vapor-phase ligand metathesis of MoF6 with Al(C2H5)3 giving Mo(C2H5)F5 and Al(C2H5)2F by PBE0-D3(BJ)//ωB97X-D3(BJ) (remark: not checked against measurements) -> enthalpy of reaction at 298 K -96.2 kJ mol⁻¹